DFT results

At the DFT-r2SCAN level, a F_i center in trigonal Ta2C [P-3m1] (most favorable position, F 4-fold coordinated by Ta) shows a shortest F-Ta interatomic distance of 1.99 Å and a shortest distance from F to any Ta site of the undistorted host lattice of 1.79 Å.